Calculated properties

compound & symmetry & system & functional & remark & static dielectric constant & experimental value \\
\hline
orthorhombic ZnSiN2 & Pna21 & +0.5% biaxial strain in the (001) plane & r2SCAN+D3(BJ) & - & 9.3 & - \\
CsYTe2 & P-3m1 & - & PBEsol & - & 13.6 & - \\
Be4Zn4S7Se & P3m1 & - & r2SCAN & - & 8.0 & - \\
Ca1 O1 & - & +0.8% biaxial strain in the (111) plane & r2SCAN & - & 14.5 & unstrained Ca1 O1 (Fm-3m): static permittivity = 11.6 \\
S1 Se2 Te1 Zn4 & P$\bar{4}$m2, #115 & - & PBEsol & doubtful & 10.6 & - \\
Ca2 O6 Sc1 Ta1 & I4/m, #87 & - & PBEsol & doubtful & 180.6 & - \\
Mo2 O8 Zr1 & C2/c, #15 & -1.5% uniaxial strain along [001] & r2SCAN & - & 13.2 & - \\
chalcopyrite LiInTe$_2$ & - & +0.8% biaxial strain in the (110) plane & r2SCAN+D3(BJ) & - & 9.1 & unstrained LiInTe2 (tetragonal, I-42d): static permittivity = 7.9 \\
orthorhombic KCN & Pmmn, #59 & +6.75% shear strain between [001] and [100] & r2SCAN & - & 4.5 & unstrained KCN (cubic, Fm-3m): static permittivity = 6.2 (at 2 MHz) \\
Mg2 S2 Se3 Te1 Zn4 & C2, #5 & - & PBEsol & - & 9.3 & - \\
Bi6 O12 W1 & R$\bar{3}$, #148 & +1.5% shear strain between [1-100] and [11-20] & PBEsol & - & 58.4 & - \\
Ba1 Cu4 O4 Sr1 & I$\bar{4}$m2, #119 & - & PBEsol & - & 20.2 & - \\